Calculated properties

compound, symmetry, functional, DOS at E_F [per eV per atom]
Ca3MgSn, Cmcm, r²SCAN, 0.45
DyRhIn, "P-62m, #189", r²SCAN, 0.59